CrZrNbO$_{6}$ (P4$_{2}$nm) was studied in r²SCAN+U shifted to the HSE06 gap, where its refractive index perpendicular to the c axis at 589 nm equals 2.25 and its n (E ∥ c, λ = 589 nm) equals 2.37. Within r²SCAN+U, Ca$_{3}$Cu$_{2}$Ni(PO$_{4}$)$_{4}$ (P2$_{1}$) is found to have a hole effective density of states (Nv) at room temperature of 4.4e+20 cm^-3, an E(VB) − E(VB−1) in the spin channel of the valence-band maximum of 0.00 eV and an energy separation between the spin-up and spin-down valence-band maxima of 0.36 eV. Within r²SCAN+rVV10, BaMgBiSb (I4/mmm) is found to have a compression modulus of 37 GPa. CsNp$_{2}$S$_{5}$ (Immm) was studied in r²SCAN+rVV10, where its first-neighbor distance r(Np–S) equals 2.63 Å and its first-neighbor distance r(Cs–S) equals 3.44 Å. ZnGaAsS (R3m) was studied in r²SCAN+SOC, where its VB spin splitting equals 0.00 meV and its conduction-band spin splitting equals 0.00 meV. HfZrRh$_{6}$ (P4/mmm) was studied in r²SCAN, where its plasma frequency equals 5.61 eV, its root mean square (RMS) electron velocity on the Fermi surface equals 5.01 ×10⁵ m/s, its λ × ρ$_{0}$ equals 8.53 ×10⁻¹⁶ Ω m², its smallest intraband plasma frequency equals 5.56 eV, its Drude plasma energy (maximum over directions) equals 5.63 eV and its ρ$_{0λ}$ along the best axis equals 8.37 ×10⁻¹⁶ Ω m². Within r²SCAN, Sr$_{2}$Pt$_{4}$Sb$_{3}$As (P-4m2) is found to have a worst-axis ρ$_{0λ}$ of 42.6 ×10⁻¹⁶ Ω m². YRh$_{4}$P$_{2}$ (P4$_{2}$/mnm) was studied in r²SCAN, where its CIELAB lightness equals 83, its CIELAB a* equals 1, its b* (CIELAB color) equals 4 and its chroma C* equals 4.